InGaZnO4 (amorphous), O atom (neighbours Ga at 1.89 Å (which has 4 O), Ga at 2.05 Å (5 O), In at 2.32 Å (5 O), In at 2.35 Å (5 O); 2.8 Å from the defect) at an O vacancy (charge 0; the missing O was bonded to 3 In and 1 Zn; nearest metals Zn at 1.6 Å, In at 1.6 Å, In at 2.3 Å, In at 2.5 Å and Ga at 3.6 Å), 1 eV smearing, energy calibration from the experimental ZnO peak position / r²SCAN with a full core hole (remark: such values missed their lab check; a learned potential made the glass) / onset energy of the oxygen K-edge NEXAFS spectrum at the 0.25 Mb level 531.72 eV / center of mass of the O K-edge XAS spectrum between 528 and 548 eV 538.45 eV / O K-edge XAS peak position (1st of 2 peaks) 535.1 eV / absorption peak position E_peak at the O K edge (peak 2 of 2) 537.8 eV